DFT results

PBEsol predicts that Cd3HgS3Se (P3m1) has a θD from the mean sound velocity of 191.1 K.

LDA gives Rb2CaF4 (I4/mmm) (remark: doubtful: it includes the strain energy of another functional's geometry) a ΔEf of -3.45 eV atom⁻¹.

PET-OMAD-S+D3(BJ) (machine-learned potential) gives MoW3S3Se5 (P3m1, no. 156) a volume of 17.9 Å^3/atom.

WC predicts that ZnO (P3m1) (+2.4% biaxial strain in the (0001) plane) has a theoretical electronic band gap of 0.56 eV. Experimentally, unstrained ZnO (hexagonal, P63mc) has a band gap of 3.3 eV.

r2SCAN predicts that CaOBr (C2/m, no. 12) (remark: doubtful: two programs disagree under PBEsol) has an effective mass of electrons of 1.52 m0.

PET-OMat-S (machine-learned potential) gives TiSiC2 (P3m1, no. 156) a volume of 11.9 Å^3/atom.

PBEsol predicts that HfNbCu2Si4 (P4mm) (on the lattice of TiNbCu2Si4) has a near-Fermi-level density of states (DOS, window half-width ≈ 0.2 eV) of 0.194 states/eV per atom.

PBEsol gives BaSrAuBi intermetallic (F-43m, no. 216) an effective mass of electrons of 0.11 m0.

PBEsol gives titanium tantalum silicide (TiTa3Si2) (Fmm2, no. 42) (+0.5% biaxial strain in the (001) plane) a volume of 15.7 Å^3/atom.

r2SCAN gives MgZnCd2Te4 (Pm) a volume of 33.1 Å^3/atom.

vdW-DF-cx gives silver thallium bismuth oxide (Ag3Tl2BiO6) (C2/m, no. 12) (-0.8% biaxial strain in the (100) plane) a theoretical electronic band gap of 1.14 eV.

r²SCAN+D3(BJ) gives niobium selenide (Nb2Se) (P4/nmm, no. 129) a near-Fermi-level density of states (DOS, window half-width ≈ 0.2 eV) of 0.549 states/eV per atom.

MACE-MPA-0 (machine-learned potential) gives Mn2FeCoNi8 intermetallic (Fmmm, no. 69) (remark: not the ground state) a volume of 11.4 Å^3/atom.

HSE06 predicts that YVSe4 (I41/a) has an a-axis lattice constant of 6.380 Å, a lattice parameter c of 14.70 Å, a density of 5.060 g/cm3, a ⟨dNN⟩ of 2.386 Å and an average distance d_avg from Y to the 8 nearest atoms of 2.995 Å.

r²SCAN+D3(BJ) predicts that oxygen (P3_221, no. 154) has a volume of 12.0 Å^3/atom.

rVV10 gives InSb3SeTe5 (Pm) a volume of 32.8 Å^3/atom.